Simulation summary

Formula, Symmetry, Case, Method, Remark, Result
trigonal PdSTe, P3m1, (0001) slab, RPBE, -, O adsorption energy (RPBE) 1.45 eV; *OH adsorption energy ΔE from RPBE 0.96 eV; RPBE adsorption energy difference ΔE_O − ΔE_OH 0.49 eV
cubic LaPd3Se4, Pm-3n, slab: large, RPBE, +0.83 eV on another face, O adsorption energy (RPBE) 1.08 eV